Within r²SCAN, B on C's site next to Ge on C's site in C (Fd-3m) (charge +1) (remark: such values missed their lab check; one k-point can split like atoms by about 0.3 eV) is found to have an average change in carbon 1s binding energy from its perfect-crystal value for 3 atoms 1.8 Å from the defect center (initial-state approximation) of 0.55 eV, an average change in carbon 1s binding energy from its perfect-crystal value for 3 atoms 2.3 Å from the defect center (initial-state approximation) of 0.05 eV, an average change in carbon 1s binding energy from its perfect-crystal value for 2 atoms 2.6 Å from the defect center (initial-state approximation) of 0.78 eV, an average change in carbon 1s binding energy from its perfect-crystal value for 3 atoms 3.0 Å from the defect center (initial-state approximation) of 1.29 eV, a carbon 1s initial-state chemical shift in binding energy, referenced to the perfect lattice and averaged over the 2 atoms in the lower-valued of 2 distinct sets lying 3.4 Å from the centre of the defect of 0.88 eV and a mean C 1s BE shift vs. defect-free bulk in the initial-state approximation (3 atoms 3.4 Å from the defect centre, higher-valued of 2 groups at this distance) of 0.94 eV.